Simulation summary

gaseous RuMe(CO)2⁻, singlet, anion of: dicarbonyl(methyl)ruthenium / ωB97X-D3(BJ) / shortest central atom–ligand distance d(Ru–C) 1.766 angstrom / longest center-to-ligand Ru–C distance 2.162 angstrom / smallest C–Ru–C bond angle 85 ° / max. bond angle C-Ru-C 162 °
gaseous Ru(dmbd)(CO)⁻, doublet, anion of: carbonyl(2,3-dimethylbutadiene)ruthenium / ωB97X-D3(BJ) / shortest central atom–ligand distance d(Ru–C) 1.834 angstrom / longest center-to-ligand Ru–C distance 2.177 angstrom / C-Ru-dmbd angle 135 degrees
gaseous Ru(CO)4(NH3), name: amminetetracarbonylruthenium / ωB97X-D3(BJ) / shortest central atom–ligand distance d(Ru–C) 1.876 angstrom / longest center-to-ligand Ru–C distance 1.944 angstrom / R_Ru–N 2.213 angstrom / smallest C–Ru–C bond angle 91 ° / max. bond angle C-Ru-C 120 ° / smallest ∠(C–Ru–N) 89 °
gaseous Ru(EtCp)Et(CO)⁻, doublet, rearranged, anion of: carbonyl(ethyl)(ethylcyclopentadienyl)ruthenium / ωB97X-D3(BJ) / minimum interatomic separation between Ru and C 1.808 angstrom